Computed values

Within r²SCAN, Ni2Sn3 in R-3c is found to have a formation energy of -0.1 eV/atom.

Within r2SCAN+U, SrLaNiTaO6 in Cm is found to have a formation energy of -3.1 eV/atom.

Within r²SCAN, rhombohedral Ca4Ag2Au in No. 166 is found to have a formation energy of -0.4 eV/atom.

Within r²SCAN, Mg3Rh2Au in Cmmm is found to have a formation energy of -0.6 eV/atom.

Within r²SCAN, orthorhombic BiCu2O4 in No. 70 is found to have a formation energy of -0.8 eV/atom.

Within r²SCAN, Ti5ZnAl3 in P63/mcm is found to have a formation energy of -0.3 eV/atom.

tetragonal Pd5Sn7 in No. 107 was studied in r²SCAN, where its formation energy equals -0.4 eV/atom.

triclinic NaNd(SO4)2 in No. 2 was studied in r²SCAN, where its formation energy equals -2.2 eV/atom.

tetragonal AgGa2Al5 in No. 139 was studied in r²SCAN, where its formation energy equals 0.1 eV/atom.

MnP2S6 in C2 was studied in r2SCAN+rVV10, where its formation energy equals -0.4 eV/atom.

Within r2SCAN+rVV10, monoclinic PdTi2Se6 in No. 12 is found to have a formation energy of -0.9 eV/atom.

Within r2SCAN+U, monoclinic Fe7Si4O16 in No. 14 is found to have a formation energy of -2.2 eV/atom.

cubic Li2CdGe in No. 225 was studied in r²SCAN, where its formation energy equals -0.3 eV/atom.

tetragonal ScCr2Al4 in No. 139 was studied in r²SCAN, where its formation energy equals -0.3 eV/atom.

Within r²SCAN, rhombohedral V2IrC in No. 166 is found to have a formation energy of -0.6 eV/atom.

Within r²SCAN, BaNiAl4 in Pmma is found to have a formation energy of -0.4 eV/atom.

Mn3Fe2O8 in C2/m was studied in r2SCAN+U, where its formation energy equals -1.8 eV/atom.

Within r2SCAN+U, monoclinic Ni3Se4O10Cl2 in No. 12 is found to have a formation energy of -1.0 eV/atom.

Within r²SCAN, Sc5Mg3 in P4/mmm is found to have a formation energy of 0.0 eV/atom.

Within r²SCAN, orthorhombic HfTaNb3 in No. 63 is found to have a formation energy of 0.1 eV/atom.

CsYbTe4 in P4/nbm was studied in r2SCAN+rVV10, where its formation energy equals -1.0 eV/atom.

Within r²SCAN, Sr2La3NpN6 in C2/m is found to have a formation energy of -1.4 eV/atom.

Within r²SCAN, trigonal Ti3TaSn2 in No. 164 is found to have a formation energy of -0.3 eV/atom.

Within r²SCAN, tetragonal Sc2Au2Zn in No. 127 is found to have a formation energy of -0.7 eV/atom.

rhombohedral Ag4BiP10 in No. 160 was studied in r²SCAN, where its formation energy equals 0.0 eV/atom.

Experimentally, FePO4 (phase not stated) has a formation enthalpy of -2.165 eV/atom (298 K). Within r2SCAN+U, FePO4 in P6422 is found to have a formation energy of -2.2 eV/atom.

Within r²SCAN, tetragonal V2Ni9Si in No. 123 is found to have a formation energy of -0.3 eV/atom.

Within r²SCAN, orthorhombic AcMgPtZn2 in No. 44 is found to have a formation energy of -0.6 eV/atom.

Within r²SCAN, monoclinic La3In2Ga4 in No. 12 is found to have a formation energy of -0.7 eV/atom.

orthorhombic NiCuAuZn in No. 47 was studied in r²SCAN, where its formation energy equals -0.1 eV/atom.

tetragonal LiBBr4 in No. 112 was studied in r2SCAN+rVV10, where its formation energy equals -0.9 eV/atom.

tetragonal YbHgF4 in No. 123 was studied in r²SCAN, where its formation energy equals -3.0 eV/atom.